We ran DSH on a neutral vacant P site (site 1 of 5) in B₆P₅As (Cm) (24-atom host supercell) and found that its net spin moment of the cell is 1 μB and its largest spin moment on one atom is 0.324 μB.
We ran mBEEF on V substituting for Zn in ilmenite-type ZnTiO3 (R-3) (25% V) and found that its net spin moment of the cell is 2.999 μB and its largest spin moment on one atom is 2.502 μB.
When a substitutional Sb impurity at the Cd site (site 3 of 3) in ordered CdS₀.₂₅Te₀.₇₅ (Pmn2₁) (1 of 16 replaced) is calculated with PBEsol (remark: doubtful: the moment doesn't fit the electron count, so bands are partly filled on this k-mesh), the net spin moment of the cell is 0.750 μB and the largest spin moment on one atom is 0.232 μB.
When a neutral As vacancy in SrBeAsH (P3m1) (36-atom cell) is calculated with r2SCAN, the net spin moment of the cell is 1 μB and the largest spin moment on one atom is 0.025 μB.
When Ni substituting for Fe in rhombohedral BiFeO3 (R3c) (1 in 6) is calculated with r2SCAN, the net spin moment of the cell is 1.995 μB and the largest spin moment on one atom is 3.952 μB.
We ran r2SCAN+rVV10 on a substitutional Mn impurity at the W site in huanzalaite (MgWO₄) (1 of 4 replaced) and found that its net spin moment of the cell is 1 μB and its largest spin moment on one atom is 1.261 μB.
We ran PBEsol on a substitutional Ag impurity at the Pt site (site 4 of 4) in ordered TiPtGe₀.₇₅Si₀.₂₅ (R3m) (1 of 12 replaced) and found that its net spin moment of the cell is 0.970 μB and its largest spin moment on one atom is 0.134 μB.
When H substituting for O (4-fold site) in orthorhombic LaYO3 (Pnma) (1 in 24) is calculated with AM05, the net spin moment of the cell is 1 μB and the largest spin moment on one atom is 0.252 μB.
We ran PBEsol+SOC on a substitutional Fe impurity at the Pt site in Tl₂PtCl₆ (Fm-3m) (1 of 4 replaced) and found that its net spin moment of the cell is 2.002 μB, its largest spin moment on one atom is 1.853 μB and its largest orbital moment on one atom, in size is 0.459 μB.
When a neutral vacant Mg site (site 2 of 2) in Mg₂Cd₄ZnSe₇ (R3m) (42-atom host supercell) is calculated with r2SCAN+D4 (remark: doubtful: the moment doesn't fit the electron count, so bands are partly filled on this k-mesh), the net spin moment of the cell is 1.75 μB and the largest spin moment on one atom is 0.287 μB.
When a substitutional Bi impurity at the Mn site in Mg₅MnS₆ (C2/m) (1 of 4 replaced) is calculated with r2SCAN (remark: doubtful), the net spin moment of the cell is 14 μB.
We ran LDA on a substitutional Cd impurity at the Li site in antifluorite Li₂S (1 of 32 replaced) and found that its net spin moment of the cell is 0.972 μB and its largest spin moment on one atom is 0.176 μB.
When a substitutional Hf impurity at the Zn site (site 2 of 2) in 4H-ZnS (1 of 16 replaced) is calculated with TM (remark: doubtful: the moment doesn't fit the electron count, so bands are partly filled on this k-mesh), the net spin moment of the cell is 1.889 μB and the largest spin moment on one atom is 0.884 μB.
When a substitutional P impurity at the C site (next to 1 H) in ZnC₄H₂O₄ (C2/c) (4.17% P doping) is calculated with LDA, the net spin moment of the cell is 1 μB and the largest spin moment on one atom is 0.433 μB.
When a substitutional Mo impurity at the Ge site in half-Heusler TiPtGe (F-43m) (12.5% Mo doping) is calculated with PBEsol, the net spin moment of the cell is 2 μB and the largest spin moment on one atom is 0.921 μB.
When a substitutional P impurity at the S site in ordered W₀.₅Mo₀.₅S₀.₅Se₁.₅ (Pmm2) (1 of 8 replaced) is calculated with r2SCAN (remark: doubtful), the net spin moment of the cell is 0.247 μB and the largest spin moment on one atom is 0.047 μB.
We ran vdW-DF-cx on Bi substituting for Cu in delafossite LaCuO2 (R-3m) (1 in 8) and found that its net spin moment of the cell is 1.996 μB.
When a substitutional Bi impurity at the Cr site in 2H-CrS₂ (P6₃/mmc) (1 of 8 replaced) is calculated with rVV10 (remark: doubtful), the net spin moment of the cell is 1 μB.
We ran r2SCAN on a substitutional Sn impurity at the Sc site in KScTi₂O₆ (C2/c) (1 of 4 replaced) and found that its net spin moment of the cell is 1 μB and its largest spin moment on one atom is 0.141 μB.
When a substitutional Sb impurity at the Si site (6-fold site) in Fe₃Al₂Si₃ (P-1) (1 of 12 replaced) is calculated with r2SCAN (remark: doubtful), the net spin moment of the cell is 1 μB and the largest spin moment on one atom is 1.002 μB.
When Mg₂Ac₄Ni₂O₁₁N (P4/mmm) (pair arrangement: intermediate) is calculated with PBEsol, the net spin moment of the cell is 2 μB and the largest spin moment on one atom is 0.521 μB.
We ran r2SCAN on a substitutional Rh impurity at the Ag site in AgC₄N₃ (Ima2) (16.7% Rh doping) and found that its net spin moment of the cell is 2 μB and its largest spin moment on one atom is 1.428 μB.
When a substitutional Al impurity at the Si site in MgSnSi₂O₇ (C2) (1 of 6 replaced) is calculated with r2SCAN, the net spin moment of the cell is 1 μB and the largest spin moment on one atom is 0.379 μB.
We ran r2SCAN on a substitutional Ti impurity at the La site in KLaS₂ (R-3m) (1 of 7 replaced) and found that its net spin moment of the cell is 1 μB and its largest spin moment on one atom is 0.896 μB.
We ran LDA on a substitutional Mo impurity at the P site (site 2 of 2) in CaP₂N₄ (Cc) (1 of 8 replaced) and found that its net spin moment of the cell is 1 μB.
We ran SOGGA on a substitutional Cl impurity at the F site in SrMnF₆ (R-3m) (1 of 24 replaced) and found that its net spin moment of the cell is 12 μB and its largest spin moment on one atom is 2.701 μB.
We ran r2SCAN+D3(BJ) on a substitutional vanadium impurity at the Te site (site 3 of 3) in α-As₂Te₃ (1 of 18 replaced) (remark: doubtful: the moment doesn't fit the electron count, so bands are partly filled on this k-mesh) and found that its net spin moment of the cell is 1.517 μB and its largest spin moment on one atom is 2.314 μB.
We ran r2SCAN on C substituting for As in BaPdAsO5 (C2/c) (1 in 4) (remark: doubtful: the moment doesn't fit the electron count, so bands are partly filled on this k-mesh) and found that its net spin moment of the cell is 1.667 μB and its largest spin moment on one atom is 0.384 μB.
We ran r2SCAN on a neutral Cr antisite on the Ir site (site 1 of 2) in CrIr₂Rh (I-4m2) (32-atom host supercell) (remark: doubtful) and found that its net spin moment of the cell is 16.96 μB and its largest spin moment on one atom is 2.776 μB.
When Cl substituting for O (site 1 of 3) in Sr2CoReO6 (P21/c) (1 in 24) is calculated with TASK (remark: not the ground state; doubtful), the net spin moment of the cell is 13 μB and the largest spin moment on one atom is 2.749 μB.
When a neutral vacant P site (site 1 of 3) in Al₄B₃P₃As₄ (R3m) (56-atom host supercell) is calculated with BEEF-vdW (remark: doubtful), the net spin moment of the cell is 1 μB.
When a substitutional Te impurity at the Bi site in Ba₂BiTaO₆ (R-3) (1 of 4 replaced) is calculated with SCAN+rVV10, the net spin moment of the cell is 0.999 μB and the largest spin moment on one atom is 0.305 μB.